DFT results

1. TiSi2O6 (space group C2/c): r2SCAN highest polar LO phonon frequency 1198 cm-1
2. CaScS2F (space group P4/nmm): r2SCAN highest polar LO phonon frequency 472 cm-1
3. RbScS2 (space group R-3m): r2SCAN highest polar LO phonon frequency 369 cm-1
4. Ca2AlSbO6 (space group #14): r2SCAN highest polar LO phonon frequency 787 cm-1
5. ordered Ge0.5Si0.5 (space group #51): r2SCAN highest polar LO phonon frequency 371 cm-1
6. CdGeN2 (space group Pna21): r2SCAN highest polar LO phonon frequency 827 cm-1
7. CdGaSbTe (space group #160): r2SCAN and r2SCAN+rVV10 highest polar LO phonon frequency 219 cm-1
8. Tl2Ti4O9 (space group C2/m): r2SCAN (remark: has imaginary modes) highest polar LO phonon frequency 922 cm-1
9. TeO2 (space group #62): r2SCAN and r2SCAN+rVV10 highest polar LO phonon frequency 807 cm-1
10. Ni2AlO2(BO3) (space group Pbam): r2SCAN+U and HSE06 highest polar LO phonon frequency 1402 cm-1
11. BaMn2O3 (space group #71): r2SCAN+U and HSE06 highest polar LO phonon frequency 581 cm-1
12. Y2InSbO7 (space group #74): r2SCAN highest polar LO phonon frequency 795 cm-1
13. alpha-FeSO4: r2SCAN+U and HSE06 highest polar LO phonon frequency 1246 cm-1
14. alpha-NdB3O6: r2SCAN highest polar LO phonon frequency 1570 cm-1
15. ordered CuAlTe0.5Se1.5 (space group #5): r2SCAN highest polar LO phonon frequency 374 cm-1
16. CsIO3 (space group #31): r2SCAN highest polar LO phonon frequency 808 cm-1